| Formula | Space group | System | Theory | Result |
|---|---|---|---|---|
| NbMoS4 | Pm | - | rev-vdW-DF2 | average volume per atom 18.4 Å^3/atom |
| orthorhombic La₂O₆W(010) surface | Pmn2₁ | - | r²SCAN | valence band maximum below the vacuum level 6.49 eV |
| CuAu-I In₀.₅Al₀.₅As(110) surface | - | - | r2SCAN+rVV10 | γ_surf 1.06 J/m² |
| monoclinic Ge₂NdRe₂ | C2/m | - | PBEsol | electron-phonon resistivity at 300 K 76.4 uOhm cm |
| PdTe5 | P-3m1 | (01-13) surface | r²SCAN | work function φ 4.75 eV |
| orthorhombic NbSiZr(001) surface | Pnma | - | r²SCAN | work function φ 3.84 eV |
| wurtzite-stannite CdCu₂S₄Si | - | - | strained cells' stresses (r2SCAN) | P-wave modulus (AMSET input) 122 GPa |
| Ba2LuTaO6 | Fm-3m | - | r2SCAN0, of the electrons alone, at long wavelengths | birefringence Δn 0.000; refractive index n 1.981 |